Calculated properties

1. CoWGe2Si2 [P4/mmm, tetragonal]: LAK E_form 0.20 eV per atom
2. CsFeF4 [Pbcm]: r2SCAN (remark: not the ground state; doubtful) E_form -2.81 eV per atom
3. NbSe5 [Cmcm]: rVV10 E_form -0.37 eV per atom
4. Zn5Pd [Cmmm, orthorhombic]: PET-MAD-S 1.6 (machine-learned potential) E_form -0.24 eV per atom